Compound; Space group; Theory; Remark; Result
HfTiCuZn; F-43m; r²SCAN; -; states at the Fermi level 0.67 per eV per atom
BaMgAu; P-62m; r²SCAN; -; density 6.71 g/cm³
SrAg2In6; P4/mmm; r²SCAN; -; "field gradient Vzz (Sr) 3.36 ×10²¹ V/m²; field gradient's asymmetry (Sr) 0.00; quadrupole coupling size (Sr) 24.8 MHz; highest NQR line (Sr) 4.13 MHz; field gradient Vzz (Ag) -7.86 ×10²¹ V/m²; field gradient's asymmetry (Ag) 0.00"
NaCa2GaCl6; R3; r²SCAN+rVV10 shifted to the HSE06 gap; -; "refractive index at long wavelengths 1.75; electronic permittivity 3.05; refractive index at 589 nm 1.78; birefringence at long wavelengths 0.020; birefringence at 589 nm 0.021; Abbe number 29"
CaPd2Zn9; P6/mmm; r²SCAN; -; "mean Bader basin volume (Ca) 13.6 Å³; mean Bader basin volume (Pd) 17.6 Å³; mean Bader basin volume (Zn) 15.8 Å³"
Ca3La3Si4; Amm2; r²SCAN; -; "mean Bader basin volume (Ca) 16.2 Å³; mean Bader basin volume (La) 27.6 Å³; mean Bader basin volume (Si) 33.6 Å³"
Zr6Pt2P; P-62m; r²SCAN; -; "mean Bader basin volume (Zr) 16.4 Å³; mean Bader basin volume (Pt) 28.2 Å³; mean Bader basin volume (P) 23.4 Å³"
Sr2PtAuN; P4/mmm; r²SCAN; -; "interband ε2 (0.5 eV) 28; interband ε2 (0.75 eV) 20; interband ε2 (1 eV) 11; interband ε2 (1.25 eV) 8.5; interband ε2 (1.5 eV) 5.8; interband ε2 (2 eV) 3.9"
ordered Ta0.5Nb0.5IrGe; Pm; r²SCAN; -; "mean Bader basin volume (Ta) 14.3 Å³; mean Bader basin volume (Nb) 14.0 Å³; mean Bader basin volume (Ir) 22.6 Å³; mean Bader basin volume (Ge) 16.8 Å³"
CsCeSn2Cl8; P-1; r²SCAN+U; -; "sizes of spin moments (with spin-orbit coupling, Ce) 0.98 μB; net spin moment (with spin-orbit coupling) 0.99 μB per formula unit"
CuGa5S8; P-42m; r²SCAN shifted to the HSE06 gap; -; "refractive index at 589 nm (across c) 2.53; refractive index at 589 nm (along c) 2.63"
BiNiUO6; P-3; r²SCAN+U shifted to the HSE06 gap; -; "refractive index at long wavelengths 2.51; electronic permittivity 6.29; refractive index at 589 nm 2.67; birefringence at long wavelengths 0.038; birefringence at 589 nm 0.835; onset of direct absorption at 1 per μm 1.77 eV"
Sr2Ag7In12; P-6; r²SCAN; -; resistivity times mean free path along worst axis 27.3 ×10⁻¹⁶ Ω m²
Y2Pd9Te; P4/mmm; r²SCAN; -; volume 17.0 Å³/atom
NbNiRhPt; I-4m2; r²SCAN; -; "permittivity at 633 nm (ε1) 16; permittivity at 633 nm (ε2) 30"
YRhPO; P4/nmm; r²SCAN; -; "plasma frequency 3.49 eV; rms Fermi velocity 4.38 ×10⁵ m/s; resistivity times mean free path 20.2 ×10⁻¹⁶ Ω m²; lowest plasma frequency 0.28 eV; highest plasma frequency 4.27 eV; resistivity times mean free path along best axis 13.5 ×10⁻¹⁶ Ω m²"
YGaNpO6; P-31c; r²SCAN; -; electron effective mass 13.00 m_e
La6Bi3Te2Se; C2/m; r²SCAN+rVV10; -; "elastic constant (C44) 64.3 GPa; elastic constant (C55) 24.9 GPa; elastic constant (C66) 21.0 GPa; elastic constant (C15) 19.9 GPa; elastic constant (C25) -10.3 GPa; elastic constant (C35) -8.1 GPa"
Cr4GeTe8; F-43m; r²SCAN+rVV10; -; "field gradient Vzz (Cr) -1.10 ×10²¹ V/m²; field gradient's asymmetry (Cr) 0.02; quadrupole coupling size (Cr) 4.00 MHz; highest NQR line (Cr) 2.00 MHz; field gradient Vzz (Ge) 0.00 ×10²¹ V/m²"
ScTi2In; Ama2; r²SCAN; -; "electrons per atom (filled shells, Sc 3d) 1.9; band centre from the Fermi level (filled shells, Sc 3d) -1.42 eV; electrons per atom (filled shells, Ti 3d) 2.8; band centre from the Fermi level (filled shells, Ti 3d) -1.25 eV; electrons per atom (filled shells, In 5s) 1.2; band centre from the Fermi level (filled shells, In 5s) -6.11 eV"
KTbMo2O8; Pbcn; r²SCAN; 4f levels left out; "energy above hull 0.0 meV/atom; density 4.61 g/cm³"
Tl3CrU3S8; R-3m; r²SCAN+rVV10; -; "sizes of spin moments (with spin-orbit coupling, Cr) 3.08 μB; sizes of spin moments (with spin-orbit coupling, U) 2.11 μB; net spin moment (with spin-orbit coupling) 10.62 μB per formula unit"
LaTm3S6; P2_1/m; r²SCAN; -; "bulk over shear modulus 2.05; longitudinal sound speed 4.68 km/s; transverse sound speed 2.54 km/s; mean sound speed 2.84 km/s; Debye temperature 296 K; minimum lattice thermal conductivity 0.67 W/(m K)"
TlSr(CO3)2; C2/c; r²SCAN; -; "permittivity at 633 nm (ε1) 2.3; permittivity at 633 nm (ε2) 1.7"
Cs2Mn(CO3)2; R-3m; r²SCAN+U; -; "mean Bader basin volume (Cs) 32.0 Å³; mean Bader basin volume (Mn) 10.3 Å³; mean Bader basin volume (C) 3.5 Å³; mean Bader basin volume (O) 15.2 Å³"
CaMgIr; P-62m; r²SCAN; -; "mean Bader basin volume (Ca) 13.6 Å³; mean Bader basin volume (Mg) 7.0 Å³; mean Bader basin volume (Ir) 41.2 Å³"
Zr6Co2Au; Immm; r²SCAN; -; volume 19.6 Å³/atom
WMo2Te2Se4; P3m1; HSE; -; "calculated least direct gap 0.78 eV; calculated band gap with spin-orbit coupling 0.47 eV; calculated least direct gap with spin-orbit coupling 0.47 eV"
Cu2AuSn; Ama2; r²SCAN; -; "width of hyperbolic range 0.00 eV; mean interband ε2 from 800 to 2500 nm 40"
Ti4InC3; P6_3/mmc; r²SCAN; -; "electrons per atom (filled shells, Ti 3d) 2.8; band centre from the Fermi level (filled shells, Ti 3d) -2.81 eV; electrons per atom (filled shells, In 5s) 1.2; band centre from the Fermi level (filled shells, In 5s) -5.49 eV; electrons per atom (filled shells, In 5p) 2.3; band centre from the Fermi level (filled shells, In 5p) -2.90 eV"
CoSn2Br6; C2/c; r²SCAN+U+rVV10; -; "field gradient Vzz (Co) -1.80 ×10²¹ V/m²; field gradient's asymmetry (Co) 0.59; quadrupole coupling size (Co) 18.3 MHz; highest NQR line (Co) 3.77 MHz; field gradient Vzz (Sn) -8.61 ×10²¹ V/m²; field gradient's asymmetry (Sn) 0.08"
NaGd2F7; R-3m; r²SCAN; -; "field gradient Vzz (Na) 0.56 ×10²¹ V/m²; field gradient's asymmetry (Na) 0.00; quadrupole coupling size (Na) 1.40 MHz; highest NQR line (Na) 0.702 MHz; field gradient Vzz (Gd) -16.3 ×10²¹ V/m²; field gradient's asymmetry (Gd) 0.00"